First-principles data

[r²SCAN] Al4GaCo2 (space group C2/m, monoclinic): largest atomic magnetic moment = 0.47 μ_B, magnetization = 0.09 T, unsigned degree of spin polarisation at EF = 10 %, min(E_non-FM) − EFM = 13 meV per magnetic atom
[vdW-DF-cx] Nb2Br7F3 (space group C2, monoclinic): net magnetic moment μ = 0.0 μ_B/atom
[r²SCAN] RhBiTe (space group Pca21, orthorhombic): net magnetic moment μ = 0.0 μ_B/atom
[HSE] CaKSb (space group F-43m, cubic): calculated smallest direct band-gap energy Eg,dir = 2.25 eV
[HSE] AgIF6 (space group Fm-3m, cubic): calculated smallest direct band-gap energy Eg,dir = 4.43 eV, ρ_calc = 3.25 g/cm³
[r2SCAN+rVV10] CuFeO2 (cuprous ferrite) (space group Pna21, orthorhombic): ρ_calc = 5.52 g/cm³, energy above the convex hull of competing phases = 112 meV atom⁻¹, E_coh = 4.86 eV/atom [experiment: CuFeO2 (delafossite, R-3m): density = 5.41 g/cm³]
[r2SCAN+rVV10] LiClO4 (lithium perchlorate) (space group Cc, monoclinic): net magnetic moment μ = 0.0 μ_B/atom
[r2SCAN+rVV10] Rh2MnS4 (space group Fd-3m, cubic): atomic volume = 18 A^3/atom
[r²SCAN] Ti2Mg2Bi2O9 (space group Pbam, orthorhombic): ρ_calc = 5.62 g/cm³, energy above the convex hull of competing phases = 15 meV atom⁻¹, E_coh = 5.44 eV/atom
[r2SCAN+rVV10] Lu2OCl (space group P-3m1): ρ_calc = 7.68 g/cm³, E_coh = 5.68 eV/atom
[G0W0 with the Bethe-Salpeter equation (from r2SCAN)] CaO2 (space group Pa-3): lowest G₀W₀-BSE excitation energy at Q = 0 = 4.50 eV, calculated electron–hole binding energy counted in the optical gap E_opt = 2.64 eV
[r²SCAN] OsCu3Pb4O12 (space group R3, rhombohedral): ρ_calc = 9.27 g/cm³, energy above the convex hull of competing phases = 87 meV atom⁻¹, E_coh = 4.19 eV/atom, D(EF) = 0.23 per eV per atom